First-principles data

With DFT-PBEsol, we obtain for Ga$_2$AlAs$_3$ (0 1 0) (space group #44) (18.1 Å thick layer) an IP of 5.10 eV. With DFT-PBEsol, we obtain for a neutral In vacancy in InGa$_2$P$_3$ (space group #4) (24 atoms per supercell) (remark: doubtful) a net μ$_{spin}$ per cell of 0.035 μB and a maximum site-projected spin moment of 0.005 μB. Calculations on a sheet of Bi3SbSeTe5 (space group Cm) (2 layers) with MACE-MPA-0+D3(BJ) (machine-learned potential) yield a cleavage energy of 0.45 J m⁻². Calculations on As replacing Se in ordered Mg$_{0.5}$Zn$_{0.5}$S$_{0.5}$Se$_{0.5}$ (space group #25) (site fraction 1/8) with DFT-PBE yield a net μ$_{spin}$ per cell of 1 μB and a maximum site-projected spin moment of 0.300 μB. With DFT-PBE, we obtain for TiMoGe$_2$ (0 1 0) (space group #187) (7.6 Å thick layer) a mean NN distance of 2.583 angstrom, a geometric slab thickness excluding atomic radii of 6.249 angstrom and a minimum interatomic distance of 2.488 angstrom. Calculations on CdCuS$_2$ (11-20) (space group #156) (5.7 Å thick layer) with DFT-PBE yield a near-Fermi-level density of states (DOS, window half-width ≈ 0.2 eV) of 0.813 states/eV per atom. Calculations on a neutral C interstitial in 4H-carborundum (C-rich environment, 32 atoms per supercell) with DFT-PBEsol (remark: doubtful: it includes the strain energy of another functional's geometry) yield an E$_{form}$ of 6.89 eV. Calculations on neutral As on the Sb site in ordered InAs$_{0.5}$Sb$_{0.5}$ (space group #166) (28-site supercell, all Δμ = 0 relative to the elemental phases) with DFT-PBE yield an E$_{form}$ of -0.01 eV. Calculations on Zn4TeSSe2 (space group Pm) with DFT-PBEsol yield an average distance between S and its 4 nearest neighbours of 2.373 angstrom and an average distance between Te and its 4 nearest neighbours of 2.575 angstrom. With DFT-r2SCAN, we obtain for Nb3W (space group Fm-3m) a near-Fermi-level density of states (DOS, window half-width ≈ 0.4 eV) of 1.010 states/eV per atom and a mixing energy relative to Nb and W in the Im-3m structure of -1.114 meV atom⁻¹. Calculations on a (001) film of RhCo (about 8 Å thick ({10-11} on the underlying hexagonal axes), with Ni for the outermost Co) with DFT-r2SCAN yield a near-Fermi-level density of states (DOS, window half-width ≈ 0.2 eV) of 1.099 states/eV per atom, a spin polarization near the Fermi level of -46.04 % and a maximum site-projected spin moment of 2.175 μB. With DFT-r2SCAN, we obtain for Ga replacing Zn (site 3 of 5) in CdZn$_5$S$_3$Se$_3$ (space group #156) (5% Ga-doped) (remark: doubtful: the moment doesn't fit the electron count, so bands are partly filled on this k-mesh) a net μ$_{spin}$ per cell of 0.779 μB and a maximum site-projected spin moment of 0.203 μB. With DFT-r2SCAN, we obtain for CoCuAl (space group #216) (remark: doubtful: two programs disagree under PBEsol) a maximum site-projected spin moment of 1.606 μB. Calculations on Ga$_3$TeSe$_2$ (space group #8) with PBE+D3(BJ) yield a calculated E$_g$^dir of 0.577 eV. With DFT-PBE, we obtain for a neutral Ga vacancy (site 3 of 3) in ordered Ga$_{0.5}$Al$_{0.5}$N (space group #156) (48-site supercell, all Δμ = 0 relative to the elemental phases) an E$_{form}$ of 6.87 eV. With DFT (LDA), we obtain for the (0 1 0) surface of ditantalum pentoxide (Ta$_2$O$_5$) (space group #65) (13.0 Å thick layer) (remark: doubtful: it includes the strain energy of another functional's geometry) a surface energy of 0.94 J m⁻². Calculations on Ge substituting for In (site 3 of 3) in In3AlO6 (space group R3) (16.7% Ge) with DFT-r2SCAN yield a cell length a of 5.306 angstrom, a cell length c of 14.00 angstrom, an average bond length at the dopant site (6 nearest neighbors) of 2.088 angstrom and a relative change in mean atomic volume of -1.655 %. With DFT-PBE, we obtain for a neutral H interstitial in Zn$_6$S$_5$Se (space group #8) (24-site supercell, all Δμ = 0 relative to the elemental phases) an E$_{form}$ of 2.39 eV. With r2SCAN+rVV10, we obtain for ordered In$_{0.25}$Ga$_{0.5}$Al$_{0.25}$Sb (11-20) (space group #160) (6.6 Å thick layer) (remark: doubtful: it includes the strain energy of another functional's geometry) a surface energy of 0.66 J m⁻². Calculations on a (001) film of GaAl4 (about 12 Å thick ({311} on the underlying cubic axes)) with MS2 (remark: doubtful) yield a near-Fermi-level density of states (DOS, window half-width ≈ 0.2 eV) of 0.314 states/eV per atom. Calculations on Cl replacing S in scandium monosulphide (ScS) (space group #166) (+3% (111) epitaxial strain, dopant fraction 1/16) with DFT-PBE yield a cell length a of 3.803 angstrom, a cell length c of 8.813 angstrom, an average bond length at the dopant site (6 nearest neighbors) of 2.845 angstrom and a relative change in mean atomic volume of 0.487 %. With PET-MAD-S 1.6 (machine-learned potential), we obtain for ordered In$_{0.75}$Ga$_{0.25}$As$_{0.5}$Sb$_{0.5}$ (space group #42) a bulk modulus K of 50 GPa. Calculations on rutile tungsten(IV) oxide (1 1 0) (7.0 Å thick layer) with DFT-PBE yield a vacuum work function of 5.50 eV. When WO2 (P21/c) is measured, the work function is 4.95 eV. With DFT-PBEsol, we obtain for Ge$_2$BiSbTe$_4$Se (space group #8) an average distance between Te and its 4 nearest neighbours of 2.986 angstrom and an average distance between Se and its 4 nearest neighbours of 2.854 angstrom.